Calculated properties

rhodium aluminide in #221, Ir diffusion via vacancies, substitutional on the Rh site, paired with V_Rh
functional: r²SCAN
Bader charge of Ir (at the transition state): -2.22 e
magnetic moment of Ir (at the transition state): 0 μB
relaxation volume (at the transition state): 3.4 Å³
shortest Ir-Al distance (at the transition state): 2.34 Å

titanium carbosilicide in #194, Ir dopant on a Ti site, lowest-energy inequivalent site
functional: r²SCAN
Bader charge of Ir: -0.44 e
magnetic moment of Ir: 0 μB
relaxation volume: -3.3 Å³
shortest Ir-C distance: 2.18 Å
shortest Ir-Si distance: 2.53 Å

trinickel silicide in #221, Ir diffusion via vacancies, substitutional on the Ni site, paired with V_Ni
functional: r²SCAN
Bader charge of Ir (in the lowest state): -1.20 e
magnetic moment of Ir (in the lowest state): 0.04 μB
relaxation volume (in the lowest state): 2.2 Å³
shortest Ir-Si distance (in the lowest state): 2.48 Å
shortest Ir-Ni distance (in the lowest state): 2.52 Å